Calculations on a freestanding (11-20) thin film (t = 0.65 nm) of MoP (space group #187) (slab of 4 atomic layers, ordered F adlayer (5.6 atoms/nm²) on the top surface) with r²SCAN (remark: not checked against measurements) yield an energy of adsorption per fluorine atom from 1/2 F2, negative when bound, neglecting zero-point vibrations of -4.19 eV.
With ωB97M-V//ωB97X-D3(BJ), we obtain for gas-phase silyl group transfer between CuI and SiHCl3 producing Cu(SiCl3) and HI a transmission coefficient κ (Eckart tunneling, highest TS, 100 °C) of 1, a transmission coefficient κ (Eckart tunneling, highest TS, 200 °C) of 1, a transmission coefficient κ (Eckart tunneling, highest TS, 300 °C) of 1 and a transmission coefficient κ (Eckart tunneling, highest TS, 400 °C) of 1.
Calculations on the ligand transfer F* + BCl3 → Cl* + BFCl2, which hands Cl to a top Hf atom (originally bonded to 6 F; already with 1 Cl in place of as many F) on HfF4 (100) surface (1.52 nm² supercell) with RPBE//r2SCAN+rVV10 (remark: not checked against measurements) yield an adsorption energy before reaction (negative if bound) of 0.81 eV, a reaction energy from the separated reactants to the separated products of 0.40 eV, a reaction energy from the separated reactants to the adsorbed products, before desorption of 0.88 eV and a desorption energy of the volatile product of -0.48 eV.
With RPBE//rev-vdW-DF2, we obtain for HI adsorbed on Al-terminated θ-CuAl2(001) precovered with 19.2 H per nm² (1.46 nm² cell) (remark: the same calculation in rev-vdW-DF2 missed its lab check on clean surfaces; the surface itself rearranges) an adsorbate binding energy (negative = attractive) of 0.10 eV.
Calculations on an O atom (in CO; bonded to C) of reacted CO (inserted into a surface Ge-Si bond) on Si0.5Ge0.5(100) with Si–OH and Ge–H on every dimer, alternating sides along the dimer row (coverage 0.82 × 10¹⁴ cm⁻²) with HSE06 ΔSCF on r2SCAN+rVV10 geometries (remark: not checked against measurements; one random arrangement of the alloy; other products may be lower; less sure, as electrons probably drifted into a level that the hole pulls down) yield an O 1s XPS chemical shift referenced to the O atom bonded to C in the free CO molecule of -7.16 eV.
With ωB97X-D3(BJ), we obtain for the pre-reaction complex of the gas-phase protolysis Mo(CH3O)2Cl2 + CH3OH → Mo(CH3O)3Cl + HCl (triplet multiplicity) a r_Mo–Cl (bond cleaved in the reaction) of 2.30 Å, a Mayer bond order for the molybdenum–chlorine bond that undergoes cleavage in the reaction of 0.93, a r_H–O (bond cleaved in the reaction) of 0.97 Å, a Mayer bond order for the hydrogen–oxygen bond that undergoes cleavage in the reaction of 0.94, a Mo-O internuclear distance for the bond formed in going from reactants to products of 2.23 Å and a Mayer bond order of the new Mo–O bond made by the reaction of 0.31.
Calculations on C incorporated on the O sublattice (C_O) in A-type La2O3 (M_tot = 1 μ_B at q = +1, M_tot = 2 μ_B at q = 0, metastable state at q = +1) with r²SCAN (remark: one charge is never the lowest (negative U); a lower electronic state was found; the host also self-traps holes; such barriers missed their lab check, and real ones can be far lower) yield a classical activation energy for hole capture at charge 0, from the CC diagram of 0.12 eV and a ΔE_b for h⁺ capture (Marcus), initial charge state 0 of 0.10 eV.
With transition-state theory on r2SCAN+rVV10, we obtain for the etch step *NH + HBr(g) → Br (on 3 Mo) + *NH-H (HBr splitting its H-Br bond; once the site has reacted with 1 HBr) on bare (001) face of beta-phase Mo2N (1.44 nm² supercell) (remark: not checked against measurements; a barrierless path may exist; a higher saddle may lie on the way; a lower path may exist; r2SCAN+rVV10's magnetism here may be an artefact; the saddle covers only a later part of the step; the surface is metastable, as it has a lower form) a log10 k_forward (s⁻¹) from the initial state, 25 °C of -11.8, a log10 k_forward (s⁻¹) from the initial state, 250 °C of -1.1 and a log10 k_forward (s⁻¹) from the initial state, 600 °C of 4.6.
Calculations on V_O defect in amorphous In-Si oxide, In/Si = 14/1 with HSE06 (relaxed in HSE06) (remark: a learned potential made the glass; probably too shallow; leaves out levels buried in the valence band; some of its traps are shallow in r2SCAN, and may ionise in a larger cell) yield a σ of the occupied KS defect level over sites, charge 0 of 0.33 eV.
With RPBE on rescaled r2SCAN geometries, we obtain for a freestanding (110) thin film (t = 5.06 nm) of AlNi (space group #221) (25-monolayer film, J ∥ [001], 300 K) (remark: not checked against measurements) a ballistic conductance normalised to width of 58.6 G₀/nm, a ballistic Landauer conductance per cross-sectional area G/A of 0.881 ×10¹⁵ S/m², a ratio of ballistic conductance per cross-sectional area to that of the bulk of 0.912 and a bulk-normalized conductivity (CRTA, same τ as bulk) of 0.807.
With LAK on r2SCAN geometries, we obtain for an O atom (bonded to 3 Ga; to 1 In and 2 Ga without the defect; 2.43 Å from the defect) at interstitial H (charge -1; as a hydroxyl; nearest metals Ga at 2.4 Å, Ga at 2.7 Å, In at 2.8 Å, In at 3.0 Å and Ga at 3.1 Å) in a-In–Ga–Zn–O with cation ratio In:Ga:Zn = 1:4:1 (remark: such values missed their lab check; a learned potential made the glass; metals trap two of the electrons, and in HSE06 such forms are almost never as stable as charge +1) a C_Q(¹⁷O) of 2.24 MHz.
With r²SCAN, we obtain for Na incorporated on the Si sublattice (Na_Si) in CN4Si2 (space group #41) an on-site magnetic moment of Na in the -2 charge state, integrated over the PAW sphere of 0.00 Bohr magnetons.
With r2SCAN+rVV10//rev-vdW-DF2, we obtain for the surface reaction Rh(CH2CHCH2)3_ads → Rh(CH2CHCH2)2(CH2CHCH)_ads + H_ads on Rh(111) with 7.6 × 10¹⁴ cm⁻² of preadsorbed CO (supercell area of 1.57 nm²) (remark: the same calculation in rev-vdW-DF2 missed its lab check on clean surfaces' barriers; an adsorbed state may be short-lived; the slab's lower magnetic state isn't used) a forward activation barrier from the adsorbed reactant of 0.50 eV.
Calculations on the dissociation of Al(N(CH3)2)Cl* into AlCl* and N(CH3)2* on Al/Ru-terminated RuAl(110) with RPBE//rev-vdW-DF2 (remark: this method puts whole depositions too far uphill) yield a reaction energy at infinite separation of the adsorbed species of 0.40 eV.
With ωB97M-V//r2SCAN+rVV10, we obtain for the reaction O-H* + ZrCp(NMe2)3 → O-Zr(C5H5)(NMe2)2* + HNMe2 (first ligand exchange) on chlorinated α-Al2O3(0001) (terminal Cl: 5.1 per nm², bridging OH: 5.1 per nm²) (1.37 nm² supercell) (remark: r2SCAN+rVV10 missed its lab check on barriers; a higher saddle may lie on the way; a lower path may exist; the saddle covers only a later part of the step) an activation energy from an intermediate of 4.45 eV and a transition state energy with respect to the isolated reactants of 1.52 eV.
With HISS, we obtain for Hf substituting for Ga near the a-HfO2/a-InGaZnO4 interface (3.3 Å into the amorphous InGaZnO4 from interface 1, at a site bonded to 4 O, Fermi level at the VBM of amorphous InGaZnO4, against hcp Hf and α-Ga) (remark: one site in one model; not converged with the cell's size; a hybrid's energy for a metal is a doubtful reference; not checked against measurements) an E_f (q = +1) of -7.59 eV.